First-principles data

| formula | system | method | remark | e33 [C/m2] | e31 [C/m2] | e15 [C/m2] | effective e31 of a clamped film [C/m2] |
|---|---|---|---|---|---|---|---|
| wurtzite Al0.67Sc0.33N with B on 16.7% of the cation sites | (0001) film at 0% biaxial strain, one quasi-random Al24Sc16B8N48 cell, single domain | r²SCAN+rVV10 | not checked against measurements | 2.50 | -0.65 | -0.18 | -2.18 |